DFT results

At the DD-RSH-CAM+SOC level, PtS₄Se₂Sn₂ (C2/m) shows a calculated energy gap of 1.20 eV.

According to Stillinger-Weber (force field), SeTeZn₂ (Pmn2₁) has an atomic volume of 25.6 A^3/atom.

According to hybrid DFT (HSE06), Ag2ZnSiS4 (Pc) (-3% uniaxial strain along [001]) has an atomic volume of 21.0 A^3/atom.

According to DFT (r2SCAN), AlMgS₄Sc (Imma) has a wavenumber of the lowest-lying optical phonon at the Brillouin zone centre (negative if imaginary) of 108.2 1/cm, a mean phonon thermal conductivity κ_ph at a temperature of 300 K of 11.85 W m-1 K-1 and an isotopically pure lattice thermal conductivity κ_pure at 300 K, averaged over x, y and z of 11.93 W m-1 K-1.

According to hybrid DFT (HSE06), LaMg₄Y (F4̄3m) (ε_biax = -4.5% in the (110) plane) (remark: without LO-TO splitting) has a highest phonon wavenumber at q = 0 (without LO–TO splitting) of 344 1/cm.

According to r²SCAN+D3(BJ), Bi₂BrIO₂ (P4mm) has an E_f of -1.30 eV atom⁻¹.

At the DFT-LDA level, AgLiMoO₄ (I4̄) (remark: doubtful) shows an orientationally averaged effective hole mass (harmonic average) of 2.977 m0.

According to DFT (r2SCAN), CdZn3Ge2O8 (R-3m) has an atomic volume of 10.9 A^3/atom.

According to OFR2, GaNbY (P4/nmm) has a D(E) averaged from about 0.2 eV below to about 0.2 eV above E_F of 0.610 states/eV per atom.

According to HSE12, InTi₄ (Immm) has an atomic volume of 18.0 A^3/atom.

At the DFT (PBEsol) level, As₂NbP₂Ta₃ (Cm) shows a polycrystalline shear wave velocity of 3.165 km/s and a θ_D from the mean sound velocity of 413.9 K.

According to MACE-MPA-0 (machine-learned potential), HgMn₃STe₃ (Amm2) (remark: not the ground state; without LO-TO splitting) has a highest phonon wavenumber at q = 0 (without LO–TO splitting) of 274 1/cm.

At the DFT (PBEsol) level, CaSnO2S (P4mm) (remark: doubtful) shows an orientationally averaged effective hole mass (harmonic average) of 1.149 m0.

At the DFT-LDA level, AgAu₅ (Cmmm) (ε_[010] = +1%, uniaxial) shows a D(E) averaged from about 0.2 eV below to about 0.2 eV above E_F of 0.278 states/eV per atom.

According to HSE06+D3(BJ), NaTaOCl4 (C2) (-2.4% biaxial strain in the (100) plane) has a calculated lowest direct band-gap energy E_dir of 4.055 eV, an E(ε) − E(0) of 10.46 meV per atom and a mean in-plane stress σ_∥ (positive = tensile) of -3.835 GPa.

According to MACE-MPA-0 (machine-learned potential), Pb₅SSe₄ (I4/mmm) has a bulk elastic modulus of 44 GPa.

According to DFT-LDA, S₂Se₄Ti₃ (P3̄m1) has a c33 of 73.56 GPa, a c44 of 24.67 GPa and a Hill-averaged Poisson ratio of 0.223.

At the hybrid DFT (HSE06) level, BaCa₂OSb₂Sr (I4mm) (-3.6% biaxial strain parallel to (001), zero out-of-plane strain) shows a calculated lowest direct band-gap energy E_dir of 1.006 eV, an E(ε) − E(0) of 31.58 meV per atom and a mean in-plane stress σ_∥ (positive = tensile) of -5.257 GPa.

According to r²SCAN+rVV10, Fe₄Hf₅Ni₂Ti (I4/mmm) has an E_f of -0.20 eV atom⁻¹.

According to PET-OMat-S (machine-learned potential), YScC (P2/m) (+1.6% uniaxial strain along [010]) (remark: without LO-TO splitting) has a highest phonon wavenumber at q = 0 (without LO–TO splitting) of 507 1/cm.

At the DFT (PBEsol) level, MgNi (R3̄m) shows a ρ(300 K) of 17.5 μΩ cm.

According to DFT-LDA, BGa₃N₂P₂ (P4̄m2) (remark: doubtful: the gap is so narrow that the bands may be inverted) has a conduction-band effective mass of 0.17 m0.

At the hybrid DFT (HSE06) level, CeO₄Sn (P4/mmm) (ε_biax = -4.5% in the (001) plane) shows a wavenumber of the lowest-lying optical phonon at the Brillouin zone centre (negative if imaginary) of -322.2 1/cm.

At the hybrid DFT (HSE06) level, CaAuZn2Si (I4mm) (-2.4% uniaxial strain along [100]) shows a D(E) averaged from about 0.2 eV below to about 0.2 eV above E_F of 0.278 states/eV per atom, an E(ε) − E(0) of 3.770 meV per atom and a uniaxial stress σ (positive in tension) of -2.618 GPa.

At the PBE0 level, In2GaSb3 (P3m1) shows a calculated energy gap of 0.67 eV.

According to DFT (r2SCAN), Ti6Al2P (P-62m) has an atomic volume of 16.2 A^3/atom.

At the GAM level, AlAsSSi (P3m1) (remark: doubtful: it includes the strain energy of another functional's geometry) shows an E_f of -0.15 eV atom⁻¹.

According to DFT (r2SCAN), La2NbAsO8 (I-4m2) (+2% biaxial strain in the (100) plane) has a c-axis length of 6.862 angstrom, a ρ of 4.894 g/cc, an average nearest-neighbor distance of 1.888 angstrom, a shortest Nb–neighbor distance in the first coordination shell of 1.849 angstrom, a longest Nb–X distance (X = first-shell neighbor) of 1.854 angstrom and a strain perpendicular to the (100) plane of -1.232 %.

According to DFT (r2SCAN), α-IrV (Cmmm) (ε_[100] = -1.5%, uniaxial) has a calculated energy gap of 0.00 eV.

At the DFT (PBEsol) level, InGa5P3Sb3 (P3m1) (-3% biaxial strain in the (11-20) plane, other dimensions held) (remark: without LO-TO splitting) shows a highest phonon wavenumber at q = 0 (without LO–TO splitting) of 375 1/cm.

At the DFT (PBEsol) level, Mn4CN (Fdd2) shows a D(E) averaged from about 0.4 eV below to about 0.4 eV above E_F of 0.983 states/eV per atom, a degree of spin polarisation around E_F of 22.21 %, a G_VRH of 116.7 GPa, an isotropic Young's modulus in the Voigt–Reuss–Hill (VRH) scheme of 297.2 GPa, a highest zone-center phonon frequency of the computed cell of 722.9 1/cm and a maximum local spin moment of 1.663 Bohr magnetons.

At the PET-MAD-S 1.6+D3(BJ) (machine-learned potential) level, AsAu₂PSe₈ (P1) shows an atomic volume of 28.8 A^3/atom.